At the r2SCAN on r2SCAN+rVV10 geometries level, an O atom (in C2F3O2; bonded to C; accepting an H bond from O) of the adsorbed product of the step OH* + CF3COOH → O2CCF3* + H2O on hydroxylated α-Al2O3(0001) (15.3 bridging OH/nm²) (coverage 0.73 per nm²) (remark: the product may have lower forms; less sure, as electrons probably drifted into a level that the hole pulls down) shows a Bader charge of O with the core hole (hole charge included) of -0.68 e and a ΔN_Bader of the adsorbate (core-hole state minus ground state, overestimates charge transfer) of 0.17.
At the r2SCAN level, an O atom (neighbours Ga at 1.83 Å (which has 4 O), In at 2.03 Å (5 O), In at 2.26 Å (5 O); 2.41 Å from the defect) at interstitial H (charge -1; as H on metal; nearest metals Ga at 1.8 Å, In at 1.9 Å, Ga at 2.8 Å, In at 3.1 Å and In at 3.3 Å) in amorphous In-Ga-Zn oxide (In:Ga:Zn = 2:2:1) (remark: such values missed their lab check; a learned potential made the glass; usually not the lowest form at this charge) shows a ¹⁷O QCC (C_Q) of 4.52 MHz and a quadrupolar asymmetry of 0.62.
According to r2SCAN, a near-interface C dangling bond with three Si back-bonds at SiO2 on both polar faces of 4H-SiC, in model 3 (0.7 Å into the 4H-SiC from interface 2, the C face, (000-1), of 4H-SiC against SiO2, total charge 0, reaction: C• + H2 → C-H + H) (remark: one path at one site in one model; the same calculation in HSE06 missed its lab check) has an activation energy of the forward reaction of 0.30 eV, an E_a,rev of 0.17 eV and an energy difference between final and initial states, E_f − E_i of 0.13 eV.
At the RPBE//rev-vdW-DF2 level, cyclo[C(CH2CH3)(SiH)CHCHCHCH] adsorbed on Ni/Si-terminated NiSi(111) (remark: the same calculation in rev-vdW-DF2 missed its lab check; the surface itself rearranges) shows an energy of formation from CH4(g), SiH4(g) and H2(g) of 7.48 eV.
At the HSE06 on r2SCAN geometries level, an O atom (bonded to 1 In and 2 Ga; 3.59 Å from the defect) at interstitial H (charge -1; as a hydroxyl; nearest metals Ga at 2.4 Å, Zn at 2.6 Å, In at 2.8 Å, Ga at 3.1 Å and Zn at 3.3 Å) in a-InGaZnO4 (remark: such values missed their lab check; a learned potential made the glass; metals trap two of the electrons, and in HSE06 such forms are almost never as stable as charge +1; includes a lasting rearrangement of the glass) shows a ¹⁷O QCC (C_Q) of 4.80 MHz.
According to rev-vdW-DF2, gaseous Ni(C8H17N4)2 (C8H17N4 has SMILES CN(C)N=CC=N[N-]C(C)(C)C) (from the crystal with space group P-1, 2 formula units per primitive cell) has a dipole moment of 4.08 D and a d_avg(Ni–N) of 1.937 Å.
According to PBEsol on rescaled r2SCAN geometries, a Cl interstitial in ZrN (Fm-3m, cubic) (most stable site, Cl takes a site of N and pushes that atom out, Cl next to 4 N and 6 Zr, host N displaced off the lattice sites, Cl taken from Cl2 gas) (remark: not checked against measurements; the small cell strains the interstitial, raising its energy) has a heat of solution without zero-point correction of 6.56 eV and a solution energy including r2SCAN zero-point energy of 6.61 eV.
At the B2GP-PLYP-D3(BJ)//ωB97X-D3(BJ) level, the gas-phase dissociative ionization e⁻ + CF2ClBr → CF2Br + Cl⁺ + 2 e⁻ (remark: this method's mean absolute error is over its lab check's limit) shows a thermochemical threshold E_th(0 K) of 16.20 eV.